When the complex formed by a Cu interstitial and O-site C in α-quartz SiO2 (P3_221) (charge 0, spin 1/2, about C1 symmetry, nucleus: Cu with 1 C at 1.82 Å and 1 O at 1.94 Å, part of the defect, 1.82 Å from the atom with the most spin) is calculated with r2SCAN on HSE06 geometries (remark: not checked against measurements), the quadrupole coupling eQVzz/h of ⁶³Cu is 54.1 MHz.

We ran r2SCAN on HSE06 geometries on a substitutional Cu dopant in diamond (C) (charge 0, spin 3/2, about Td symmetry, nucleus: Cu with 4 C at 1.79 Å, part of the defect and with the most spin) (remark: not checked against measurements) and found that its quadrupole coupling eQVzz/h of ⁶³Cu is 0.00 MHz.

When Zn-site Cu in B4 ZnO (charge +1, spin 1, about C1 symmetry, nucleus: Cu with 4 O at 1.88 to 1.91 Å, part of the defect and with the most spin) is calculated with DD-PBE0 on HSE06 geometries (remark: not checked against measurements; the sign means little, as η is near 1), the quadrupole coupling eQVzz/h of ⁶³Cu is -55.5 MHz.

We ran PBEsol on HSE06 geometries on a Cu interstitial in alpha-Al2O3 (charge +3, spin 1, about S6 symmetry, nucleus: Cu with 6 O at 1.92 Å, part of the defect and with the most spin) (remark: not checked against measurements) and found that its quadrupole coupling eQVzz/h of ⁶³Cu is -0.97 MHz.

When Ga-site Cu in β-Ga2O3 (C2/m) (charge -1, spin 1/2, on the Ga site with 6 O at a mean 2.00 Å, about C1 symmetry, nucleus: Cu with 6 O at 1.95 to 2.25 Å, part of the defect and with the most spin) is calculated with HSE06 (remark: not checked against measurements), the quadrupole coupling eQVzz/h of ⁶³Cu is -137 MHz and the field-gradient asymmetry η is 0.36.

When a substitutional Cu dopant in diamond cubic Si (Fd-3m) (charge -2, spin 1/2, about Cs symmetry, nucleus: Cu with 4 Si at 2.27 to 2.31 Å, part of the defect, 2.31 Å from the atom with the most spin) is calculated with HSE06 (remark: not checked against measurements), the quadrupole coupling eQVzz/h of ⁶³Cu is -51.4 MHz and the field-gradient asymmetry η is 0.29.

We ran DD-PBE0 on HSE06 geometries on Si-site Cu in zinc-blende Si0.5Ge0.5 (F-43m) (an ordered alloy, charge 0, spin 1/2, about Cs symmetry, nucleus: Cu with 4 Ge at 2.33 to 2.39 Å, part of the defect, 2.39 Å from the atom with the most spin) (remark: not checked against measurements; not the lowest state that a search found; not HSE06's ground state; probably depends on the cell's size; a mean over unlike nuclei or directions; sensitive to the k-mesh; rough, as it's sensitive to the k-mesh; the sign means little, as η is near 1) and found that its quadrupole coupling eQVzz/h of ⁶³Cu is 34.0 MHz.

When a Cu interstitial in monoclinic HfO2 (P2_1/c) (charge +2, spin 1/2, about Ci symmetry, nucleus: Cu with 4 O at 1.90 to 1.91 Å and 2 Hf at 2.55 Å, part of the defect and with the most spin) is calculated with HSE06 (remark: not checked against measurements), the quadrupole coupling eQVzz/h of ⁶³Cu is 17.7 MHz and the field-gradient asymmetry η is 0.10.